formula	space group	method	highest long-lived on-site d-electron moment in the paramagnetic (PM) phase [Bohr magnetons]	maximum instantaneous local moment of a d shell [Bohr magnetons]	m*/m_band
Al6 Lu1 Ti1	P4/mmm	PBEsol+DMFT	0.159	1.653	1.079